Crystal; Symmetry; System; Method; Median phonon MFP for thermal transport [nm]; Median group velocity of heat-carrying phonons [km/s]; Median τ_ph (heat carriers) [ps]
BaSr4Au2O8; I4/mmm; at 300 kelvin; r2SCAN; 23; 2.8; 8.5